Simulation summary

With hybrid DFT (HSE06), we obtain for the (010) surface of Ca2ZrSi4O12 (space group P21/m) (ending in half a plane of CaO2 over Si2O, from the bulk band edges) an IP of 8.51 eV. Calculations on the Ba₄RhO₆ (11-20) surface (space group R-3c, #167) (2 Ba termination above 2 O, from the bulk band edges) with DFT (r2SCAN) yield an IP of 2.41 eV. With hybrid DFT (HSE06), we obtain for the KMnAs (001) surface (space group P4/nmm, #129) (K termination above As, from the bulk band edges) (remark: The ionisation energy lies outside the usual range, so it may be wrong) an IP of 1.80 eV. With DFT (r2SCAN), we obtain for the LaCuZr₂N₄ (130) surface (space group Cmcm, #63) (half a layer of Cu termination above LaN, from the bulk band edges) an IP of 3.25 eV. Calculations on the LiBeP (100) surface (space group P4/nmm, #129) (LiBeP termination above LiBeP, from the bulk band edges) with hybrid DFT (HSE06) yield an IP of 4.83 eV. With DFT (r2SCAN), we obtain for the (001) surface of Cu2MgSiSe2S2 (space group C2) (ending in half a plane of Mg over Se, from the bulk band edges) an IP of 5.02 eV. With r2SCAN+rVV10, we obtain for the (110) surface of Mg2SnSiAs4 (space group I-4) (ending in MgSiAs2 over As, from the bulk band edges) an IP of 5.49 eV. With DFT (r2SCAN), we obtain for the TbMoO₄F (10-2) surface (space group P2₁/c, #14) (O termination above F and 2 O, from the bulk band edges) (remark: 4f levels left out) an IP of 8.11 eV.